Calculated properties

DFT-HSE06 run on tetragonal Ti₃Mo₂Ni (P4/mmm) finished: density of states within about 0.4 eV of the Fermi level = 0.836 states/eV per atom
rVV10 run on monoclinic TiSn₂TaSe₈ (C2/m), neutral Snᵢ center, 24 atoms per supercell finished: density of states within about 0.4 eV of the Fermi level = 0.452 states/eV per atom